Simulation summary

At the HSE06 level, tetragonal BaIr4In6 (001) (#121) (9.9 Å thick film) (remark: doubtful: it includes the strain energy of another functional's geometry) shows a surface energy γ of 1.2 J m-2. According to r2SCAN+rVV10, tetragonal Al8Si (101) (#139) (7.2 Å thick film) has a surface energy γ of 1.2 J m-2. At the HSE06 level, trigonal Mo2CoNi2Si4 (11-20) (#164) (5.6 Å thick film) (remark: doubtful: it includes the strain energy of another functional's geometry) shows a surface energy γ of 2.0 J m-2. At the MACE-MPA-0 (machine-learned potential) level, orthorhombic AuAg (001) (#74) (14.2 Å thick film) shows a surface energy γ of 0.8 J m-2. At the PBEsol level, monoclinic Ti3Nb2Ru5 (110) (#10) (11.2 Å thick film) shows a surface energy γ of 2.9 J m-2. According to r2SCAN+SOC, rhombohedral Pd3AuSb8 (0001) (#148) (3.8 Å thick film) (remark: doubtful: it includes the strain energy of another functional's geometry) has a surface energy γ of 0.5 J m-2. At the r2SCAN level, cubic RhCo3 (311) (#221) (4.3 Å thick film) shows a surface energy γ of 2.4 J m-2. At the PET-OMAD-S (machine-learned potential) level, the (010) surface of Zr2IrP (P21/m) (7.6 Å film) shows a surface energy γ of 1.9 J m-2. According to r2SCAN+SOC, orthorhombic ZrMoN2 (010) (#62) (6.1 Å thick film) (remark: doubtful: it includes the strain energy of another functional's geometry) has a surface energy γ of 2.4 J m-2. According to PET-MAD-S 1.6 (machine-learned potential), the (001) surface of MgHfSb (P4/nmm) (22.0 Å film) has a surface energy γ of 0.7 J m-2. At the r2SCAN+SOC level, rhombohedral MnCo3 (0001) (#166) (3.9 Å thick film) (remark: doubtful: it includes the strain energy of another functional's geometry) shows a surface energy γ of 1.7 J m-2. According to LDA, hexagonal La2Zn6Ge3 (10-10) (#189) (13.2 Å thick film) (remark: doubtful: it includes the strain energy of another functional's geometry) has a surface energy γ of 1.2 J m-2.